formula & functional & E − E(P6322) [meV/atom] \\
\hline
α-quartz SiO2 & SevenNet-l3i5 (machine-learned potential) & 5.38 \\